monoclinic Li7N2Cl in C2/m / r2SCAN / ΔHf -0.73 eV/atom
CuInO(AsO4) in C2/c / r2SCAN / ΔHf -1.34 eV/atom
orthorhombic LaMgSn in Pnma / r2SCAN / ΔHf -0.69 eV/atom
tetragonal CaIn2Ge2 in I4/mmm / r2SCAN / ΔHf -0.19 eV/atom
trigonal Th2O3I2 in P-3m1 / r2SCAN+rVV10 / ΔHf -3.14 eV/atom
orthorhombic SiH3F in Cmc2_1 / r2SCAN / ΔHf -0.81 eV/atom
rhombohedral Ti3Mo3Os2 in R32 / r2SCAN / ΔHf -0.32 eV/atom
monoclinic Cs2PtAu2(CN)6 in C2/m / r2SCAN / ΔHf 0.12 eV/atom
monoclinic MnNbI4Cl2 in C2 / r2SCAN+U+rVV10 / ΔHf -0.94 eV/atom
rhombohedral Eu3(BO3)(PO4) in R3m / r2SCAN+rVV10 / ΔHf -3.09 eV/atom
orthorhombic K2LiOsO6 in Fmm2 / r2SCAN / ΔHf -1.45 eV/atom
triclinic Na2CuCoF6 in P-1 / r2SCAN / ΔHf -2.43 eV/atom
cubic Sr2FeCrO6 in Fm-3m / r2SCAN / ΔHf -2.45 eV/atom
orthorhombic K2Ni3O4 in Fddd / r2SCAN+rVV10 / ΔHf -1.27 eV/atom
emplectite (BiCuS2) / r2SCAN / ΔHf -0.36 eV/atom [expt.: formation enthalpy = -138.2 kJ/mol, or -0.3581 eV/atom (298 K, EMF)]
Fe2VGe in Fm-3m / r2SCAN / ΔHf -0.14 eV/atom